Formula; System; Functional; Remark; Al 2p3/2 binding energy (referenced to the vacuum level of the adsorbate-free surface, calibrated to one measured line) [eV]
AlN(0001) surface with three F atoms per four surface Al atoms; "surface Al atom (bonded to 3 N, and to C of the adsorbate; 1.8 Å below the adsorbate-free surface's top heavy atom) beside reacted ZnEt2 (split into C2H5Zn (on F) and C2H5 (on Al)), surface coverage 1.00 nm⁻²"; HSE06 ΔSCF on r²SCAN+rVV10 geometries; "its lab check passed, but had no case like this; the slab has an unscreened polarization field; the slab's own field lowers the top's lines by roughly 0.55 eV against the substrate's; its calibration, in a metal, may not carry over; other products may be lower"; 80.56